Formula & Case & Method & Result \\
\hline
gaseous PtH(CH3)3(cod) & cod: 1,5-cyclooctadiene & ωB97X-D3(BJ) & dipole moment 3.69 D \\
gaseous WF & name: tungsten monofluoride & ωB97M-V without VV10//ωB97X-D3(BJ) & dipole moment 2.58 D \\
gaseous Hf(OSiI(OSiH3)2)I3 & - & ωB97X-D3(BJ) & dipole moment 1.09 D \\
gaseous TiCp2(NH2)2 & - & PBE0-D3(BJ) & dipole moment 0.03 D; HOMO energy -5.49 eV; calculated HOMO-LUMO gap 4.94 eV; zero-point energy 582.1 kJ/mol; standard entropy at 298 K 457 J/(mol K); harmonic wavenumber of the strongest infrared band 821 cm-1 \\